compound & symmetry & method & result \\
\hline
BaAl2TiO6 & P21/m, no. 11 & PBEsol & average volume per atom 13.4 A^3/atom \\
AuScPb2 & Fm-3m, no. 225 & PBE & theoretical band-gap energy 0.00 eV \\